Calculated properties

formula	system	functional	remark	result
otherwise H-covered Si(001)-2×1	reaction GeH3* + H* → GeH2* + H2(g) (elimination from an adsorbed fragment; the group's H leaves with the other site's H, and its Ge atom bonds to that site) at the two atoms of one dimer (Si-GeH3 and Si-H), 2.36 nm² cell	transition-state theory on HSE06-D3(BJ)//r²SCAN+rVV10 with a CCSD(T) cluster correction	not checked against measurements; a lower path may exist; the saddle may be that of another motion	log₁₀ of the first-order rate constant for barrier crossing at 400 °C, in s⁻¹ -6.8; log₁₀ of the first-order rate constant for barrier crossing at 600 °C, in s⁻¹ -1.8; log₁₀ of the first-order rate constant for barrier crossing at 800 °C, in s⁻¹ 1.4; log₁₀ of the first-order rate constant for barrier crossing at 1000 °C, in s⁻¹ 3.6
α-cristobalite SiO$_{2}$ cut along the (101) plane and hydroxylated to 4.9 Q³ Si–OH groups per nm²	etch step (*O)3SiF + HF(g) + MeOH(g) → (*O)2SiF2 + *OH + CH3OH(g) (HF breaking the Si-O back bond, with MeOH as the proton's relay), 1.63 nm² cell	transition-state theory on HSE06-D3(BJ)//r²SCAN+rVV10 with a CCSD(T) cluster correction	r2SCAN+rVV10 missed its lab check on barriers; the products lie above the transition state	log10 of the forward rate constant (s⁻¹) at 25 °C, starting from the adsorbed reactant -16.5; log10 of the forward rate constant (s⁻¹) at 250 °C, starting from the adsorbed reactant -4.4; log10 of the forward rate constant (s⁻¹) at 600 °C, starting from the adsorbed reactant 2.1